{"formula": "tetragonal AlGaNi2Mn2Ti2", "sg": "P-4m2, #115", "xc": "hybrid DFT (HSE06)", "calculated band gap [eV]": 0.35}
{"formula": "trigonal CGe13Si2", "sg": "P3m1, #156", "case": "(0001)-plane biaxial strain: +1%", "xc": "DFT (r2SCAN)", "N(E) within ~0.4 eV of E_F [states/eV per atom]": 0.059, "elastic strain energy [meV per atom]": 2.359, "mean biaxial stress (tension positive) [GPa]": 1.883}
{"formula": "rhombohedral Al2ZnSe4", "sg": "R-3m, #166", "xc": "rev-vdW-DF2", "electron band mass [mₑ]": 0.15}
{"formula": "rhombohedral Al5N2P2Sb", "sg": "R3m, #160", "xc": "DFT (r2SCAN)", "heat of formation [eV atom⁻¹]": -0.53}